| compound | symmetry | case | theory | remark | result |
|---|---|---|---|---|---|
| Ca2SnTe3 | Immm | - | r2SCAN meta-GGA | without LO-TO splitting | highest optical phonon frequency at Γ 177 cm-1 |
| Sc2HfSe4 | Cmmm | on the lattice of Sc2HfS4 | DFT (PBEsol) | - | minimum optical phonon frequency ω_min at the Γ point (imaginary modes negative) 86.09 cm-1 |
| Ag2Ga2S3Se | R3m | on the lattice of In2Ga2S3Se | HSE06+D3(BJ) | - | computed bandgap energy 0.00 eV |
| tetragonal HfN2OTi | I4mm | - | HSE06 hybrid DFT | - | computed direct band gap 2.552 eV |
| tetragonal MoPb2 | I4/mcm | - | WC | - | average DOS within approximately ±0.4 eV of the Fermi level 0.651 states/eV per atom |
| tetragonal Ga2Sc3Zn | P4/mmm | - | HSE06 hybrid DFT | doubtful: it includes the strain energy of another functional's geometry | ΔE_f -0.58 eV per atom |
| Zr2MoB6 | P6/mmm | - | SevenNet-0 (machine-learned potential) | - | atomic volume 9.8 Å³ per atom |
| monoclinic La2P4ScZr | P2/m | on the lattice of Y2ScZrP4 | r2SCAN meta-GGA | - | λ_ep 0.198; electronic mean free path ℓ at 300 K 15.27 nm |